First-principles data

| formula | space group | functional | result | expt. |
|---|---|---|---|---|
| Zn3TeS2 | Cc | r2SCAN+rVV10 | ρ 4.88 g cm⁻³; energy relative to competing phases 40 meV per atom; atomization energy per atom 3.07 eV atom⁻¹ | - |
| lead vanadium oxide Pb3V2O9 | P21/m | r2SCAN+U | ρ 6.77 g cm⁻³; energy relative to competing phases 36 meV per atom | - |
| (COS)3(CO2)14 | P1 | r2SCAN+rVV10 | ρ 1.71 g cm⁻³; energy relative to competing phases 39 meV per atom; atomization energy per atom 5.70 eV atom⁻¹ | - |
| Co2Sn5 intermetallic | C2/c | DFT-r2SCAN | ρ 8.46 g cm⁻³; energy relative to competing phases 179 meV per atom; atomization energy per atom 3.50 eV atom⁻¹; electronic DOS g(E_F) 0.51 per eV per atom | - |
| barium platinum antimonide BaPtSb | P213 | DFT-r2SCAN | ρ 8.37 g cm⁻³; energy relative to competing phases 30 meV per atom; atomization energy per atom 4.48 eV atom⁻¹; electronic DOS g(E_F) 0.27 per eV per atom | - |
| Si7N8 | Imm2 | DFT-r2SCAN | ρ 2.91 g cm⁻³; energy relative to competing phases 208 meV per atom; atomization energy per atom 5.72 eV atom⁻¹ | - |
| Li2S2O7 | Pnma | DFT-r2SCAN | ρ 2.40 g cm⁻³; energy relative to competing phases -44 meV per atom; atomization energy per atom 4.40 eV atom⁻¹ | - |
| MgZnMoO5 | C2/m | DFT-r2SCAN | ρ 3.94 g cm⁻³; energy relative to competing phases 69 meV per atom; atomization energy per atom 5.09 eV atom⁻¹ | - |
| NiAl3Si2O10 | Pca21 | DFT-r2SCAN | ρ 3.51 g cm⁻³; energy relative to competing phases 38 meV per atom; atomization energy per atom 6.14 eV atom⁻¹ | - |
| lithium beryllium nitride LiBeN | Cmce | DFT-r2SCAN | ρ 1.90 g cm⁻³; energy relative to competing phases 75 meV per atom; atomization energy per atom 4.31 eV atom⁻¹ | - |
| VBO4 | P3121 | DFT-r2SCAN | ρ 2.94 g cm⁻³; energy relative to competing phases 7 meV per atom; atomization energy per atom 6.20 eV atom⁻¹ | - |
| Zr3AsSe | Pnma | DFT-r2SCAN | ρ 7.09 g cm⁻³; energy relative to competing phases 37 meV per atom; atomization energy per atom 5.70 eV atom⁻¹; electronic DOS g(E_F) 0.56 per eV per atom | - |
| CaGe2O5 | Cmce | DFT-r2SCAN | ρ 5.04 g cm⁻³; atomization energy per atom 5.19 eV atom⁻¹ | CaGe2O5 (phase not stated): density = 4.86 g/cm³ |
| ScGeSe3 | P-31m | r2SCAN+rVV10 | ρ 4.70 g cm⁻³; energy relative to competing phases 15 meV per atom; atomization energy per atom 4.38 eV atom⁻¹ | - |
| Rh2In2Sn intermetallic | P-4c2 | DFT-r2SCAN | ρ 9.59 g cm⁻³; energy relative to competing phases 85 meV per atom; atomization energy per atom 4.19 eV atom⁻¹; electronic DOS g(E_F) 0.30 per eV per atom | - |
| palladium iridium oxide Pd2IrO6 | P42/mnm | DFT-PBEsol | ρ 8.63 g cm⁻³; energy relative to competing phases 12 meV per atom; electronic DOS g(E_F) 0.71 per eV per atom | - |
| Fe5CoGe6 | P2/m | DFT-r2SCAN | ρ 7.40 g cm⁻³; energy relative to competing phases 77 meV per atom; atomization energy per atom 4.27 eV atom⁻¹; electronic DOS g(E_F) 0.46 per eV per atom | - |
| Sr10Sb2Te7 | R-3m | r2SCAN+rVV10 | ρ 4.64 g cm⁻³; energy relative to competing phases 64 meV per atom; atomization energy per atom 4.02 eV atom⁻¹ | - |
| Pt2CoGa intermetallic | P2/m | DFT-r2SCAN | ρ 15.36 g cm⁻³; atomization energy per atom 5.12 eV atom⁻¹; electronic DOS g(E_F) 0.423 per eV per atom | - |
| Ni3Hg2Sn intermetallic | Fmm2 | DFT-r2SCAN | ρ 11.34 g cm⁻³; energy relative to competing phases 87 meV per atom; atomization energy per atom 3.03 eV atom⁻¹; electronic DOS g(E_F) 0.43 per eV per atom | - |
| Co6O12H5 | P-1 | r2SCAN+U | ρ 4.97 g cm⁻³; energy relative to competing phases 36 meV per atom | - |
| Sc2NiIr intermetallic | Fm-3m | DFT-r2SCAN | ρ 8.76 g cm⁻³; energy relative to competing phases -13 meV per atom; atomization energy per atom 5.77 eV atom⁻¹; electronic DOS g(E_F) 0.54 per eV per atom | - |
| Ni3PdAu2 intermetallic | C2/m | DFT-r2SCAN | ρ 13.50 g cm⁻³; energy relative to competing phases 161 meV per atom; atomization energy per atom 4.04 eV atom⁻¹; electronic DOS g(E_F) 0.73 per eV per atom | - |
| chalcopyrite AgGaSe2 | I-42d | DFT-r2SCAN | ρ 5.60 g cm⁻³; energy relative to competing phases -39 meV per atom; atomization energy per atom 3.23 eV atom⁻¹ | density = 5.84 g/cm³ (chalcopyrite, X-ray), cohesive energy = 3.651 eV per atom (mass spectrometry) |